S6Sn3Te2Zr (No. 8), ε_biax = +1.2% in the (001) plane | PBE (remark: doubtful) | E_strain: 1.019 meV per atom
CMoN3TaV2 (No. 156), (0001) in-plane biaxial strain of +2.4%, no out-of-plane cell relaxation | PBE (remark: doubtful) | E_strain: 23.89 meV per atom